We ran LAK on r2SCAN geometries on an In atom (bonded to 5 O; 3.88 Å from the defect) at interstitial H (charge +1; as a hydroxyl; nearest metals In at 2.6 Å, In at 2.8 Å, In at 2.9 Å, In at 3.0 Å and Ga at 3.1 Å) in non-crystalline In–Ga–Zn oxide with [In]:[Ga]:[Zn] = 2:2:1 (remark: such values missed their lab check, which had only other elements; a learned potential made the glass) and found that its indium-115 quadrupolar coupling C_Q is -203 MHz.

We ran transition-state theory on CCSD(T)//PBE0-D3(BJ) on the gas-phase reaction Ti(OMe)4 + HF → TiF(OMe)3 + MeOH (remark: not checked against measurements; the reactants first form a complex; the barrier from the reactants' complex may be much higher) and found that its log10 of the pseudo-first-order rate constant in s⁻¹ at 100 Pa of co-reactant and 200 °C is 4.9, its log10 of the pseudo-first-order rate constant in s⁻¹ at 100 Pa of co-reactant and 300 °C is 4.6 and its log10 of the pseudo-first-order rate constant in s⁻¹ at 100 Pa of co-reactant and 400 °C is 4.3.

We ran RPBE//rev-vdW-DF2 on the reaction of adsorbed SiCH3 with adsorbed H to form adsorbed CH4 and adsorbed Si on Si-terminated PtSi(011) (indexed with b < a < c) (remark: not checked against measurements) and found that its energy of reaction with all species adsorbed separately is 0.55 eV.

We ran transition-state theory on r2SCAN+rVV10 on one Kr atom in low-density amorphous SiO2 (remark: not checked against measurements; the glass is a bond-switching model; may hold only below about 10^5 Pa; uncertain by an order of magnitude or more; a real film may be far more permeable) and found that its base-10 logarithm of the dilute-gas permeability P in mol/(m s Pa) at 25 °C, median across 5 cells is -16.5.

We ran HSE06-D3(BJ)//r2SCAN+rVV10 on the etch step *Ga + *OH + HF(g) → *Ga-F + H2O(g) (HF turning OH into H2O) on hydroxylated β-Ga2O3(010), with 5.8 terminal OH and 5.8 bridging OH per nm² (1.37 nm² cell) (remark: not checked against measurements) and found that its binding energy of the reactant to the surface (negative if bound) is -0.78 eV, its reaction energy from separated reactants to separated products is 0.01 eV, its reaction energy from separated reactants to separated products at the most favorable site found is -0.38 eV and its final-state energy relative to the separated reactants (products still adsorbed) is -1.03 eV.

When gaseous WBr6 (name: tungsten hexabromide) is calculated with ωB97M-V without VV10//ωB97X-D3(BJ), the permanent electric dipole moment is 0.00 D.

We ran DFT (PBEsol) on an Ir adatom on Ir(110) and found that its closest Ir separation at the diffusion saddle point (lowest-barrier hop) is 2.41 Å, its saddle-point height over the outermost atom of the clean surface, lowest-energy hopping path is 1.25 Å, its Bader charge at the transition state of the lowest-barrier hop is -0.08 e and its unsigned Hirshfeld spin moment of the adatom in the transition state for the easiest hop is 0.00 μ_B.

When a Hf vacancy defect in baddeleyite-type HfO2 (net spin 0 μB at charge 0 and 1 μB at charge -1) is calculated with DD-r2SCAN (remark: a lower electronic state was found; the carrier changes its orbital on the way; one vibration describes it poorly; from an extrapolated curve; such barriers missed their lab check, and real ones can be far lower), the Eb,n (classical, CC diagram, q = 0 before capture) is 0.00 eV.

When the initial uptake of SiHCl3 with no inhibitor on Cl-Si(100) (2×1, singly terminated dimer atoms) relative to a-SiO2 at a surface OH coverage of 4.1 nm⁻² (precursor at 10 Pa) is calculated with transition-state theory on optB88-vdW//r2SCAN+rVV10 (no better than guessing on published processes) (remark: r2SCAN+rVV10 missed its lab check on sticking probabilities; first steps on ideal surfaces, not a film's selectivity; one patch of a glass that a learned potential made; the limits are for a further step that takes 1 s or no time; the slab has a lower form; this approach missed its lab check on selectivity; uptake on Cl-terminated Si may be too high), the lower limit of the log10 uptake rate ratio (Cl-terminated Si/SiO2) at 400 °C is -23.1, the lower limit of the log10 uptake rate ratio (Cl-terminated Si/SiO2) at 500 °C is -21.6, the lower limit of the log10 uptake rate ratio (Cl-terminated Si/SiO2) at 600 °C is -20.5, the high end of the range of log10(rate of uptake on Si with Cl termination / rate on SiO2) at 400 °C is -9.6, the high end of the range of log10(rate of uptake on Si with Cl termination / rate on SiO2) at 500 °C is -8.2 and the high end of the range of log10(rate of uptake on Si with Cl termination / rate on SiO2) at 600 °C is -7.1.

We ran r2SCAN+rVV10//rev-vdW-DF2 on atomic fluorine adsorbed on molybdenum (321) (remark: the same calculation in rev-vdW-DF2 missed its lab check) and found that its Ead (negative = bound) is -5.81 eV and its formation energy (reference species: HF(g), H2(g)) is -2.14 eV.

When SiH4 adsorbed on the clean GaN(10-10) surface (coverage 1.01 per nm², reacted: split into SiH3 (on N) and H (on Ga), 1 Si-H bond opened) is calculated with ωB97M-V//r2SCAN+rVV10 (remark: not checked against measurements; other products may be lower), the E_ads for reactive adsorption from the gas phase (negative if exothermic) is -2.59 eV.

We ran PBE0-D3(BJ)//ωB97X-D3(BJ) on an intermediate in the gas-phase ligand metathesis ZrCl4 + BH3 → ZrHCl3 + BH2Cl (singlet, with both the old and the new bonds) (remark: not checked against measurements) and found that its ΔH(298 K) relative to separated reactants is -87.0 kJ/mol.

When an In atom (neighbours O at 2.12, 2.17, 2.18, 2.19 and 2.20 Å; nearest metal Zn at 2.87 Å; 2.19 Å from the defect) at an O vacancy (charge +1; the missing O was bonded to 3 In and 2 Zn; nearest metals Zn at 1.8 Å, In at 2.2 Å, In at 2.4 Å, Zn at 2.5 Å and In at 2.7 Å) in indium zinc oxide (amorphous, 1 In per 2 Zn) is calculated with DFT (r2SCAN) (remark: not checked against measurements; a learned potential made the glass; it may ionize in a larger cell; this method's Ga and In couplings were 30 to 70% too small in two measured radicals; the isotropic part lacks core polarization; this form is never the stable one in HSE06), the ¹¹⁵In Fermi contact hyperfine coupling is 1014 MHz, the weakest principal hyperfine coupling to the indium-115 nucleus is 972 MHz, the ¹¹⁵In A-tensor principal value (middle by absolute value) is 973 MHz and the ¹¹⁵In hyperfine coupling tensor principal component (largest in magnitude) is 1098 MHz.

When the reaction Si-N + H2O → Si-OH + H-N of one molecule with one Si-N bond in hydrogenated amorphous silicon carbonitride (SiCN:H) with 21% H (modelled as Si46N32C26H28) (at one 1.79 Å bond picked for a low transition state and for a low product, with the attacked Si bonded to 1 H and 3 N, and the leaving N to 3 Si at angles of 89° and 120° to the bond) is calculated with r2SCAN+rVV10 (remark: the glass is a bond-switching model; this glass's gap and easiest reactions may be those of defects; the highest of 2 saddles), the transition-state ΔZPE with respect to the free molecule and the bare glass is 0.10 eV.

We ran transition-state theory on RPBE//r2SCAN+rVV10 on the reaction O-H* + O-SiH(NMe2)2* → (O)2SiH(NMe2)* + HNMe2 (later ligand exchange; following O-H* + SiH(NMe2)3 → O-SiH(NMe2)2* + HNMe2; the grafted Si is bonded to one O of the surface) on amorphous InGaZnO4 with 6.9 OH groups per square nanometer (1.16 nm² cell) (remark: r2SCAN+rVV10 missed its lab check on barriers; may be largely strain; one patch of a glass that a learned potential made) and found that its common logarithm of the reaction rate constant over the barrier (s⁻¹) at T = 100 °C is -5.3, its common logarithm of the reaction rate constant over the barrier (s⁻¹) at T = 200 °C is -1.4, its common logarithm of the reaction rate constant over the barrier (s⁻¹) at T = 300 °C is 1.1 and its common logarithm of the reaction rate constant over the barrier (s⁻¹) at T = 400 °C is 2.9.

When the homogeneous gas reaction in which Pt(CH3)2(CO) oxidatively adds Si2H6 to afford Pt(SiH3)2(CH3)2(CO) is calculated with ωB97X-D3(BJ) (remark: a species has a lower, rearranged form; the bond is only partly broken in the product), the d(Si–Si) of the cleaved bond in the product is 2.68 Å, the residual Mayer bond order of the cleaved Si-Si bond in the product is 0.44, the Pt-Si distance (shorter new bond in the product) is 2.36 Å, the Pt-Si Mayer bond order (shorter new bond in the product) is 0.70, the Pt-Si distance (longer new bond in the product) is 2.37 Å and the Pt-Si Mayer bond order (longer new bond in the product) is 0.69.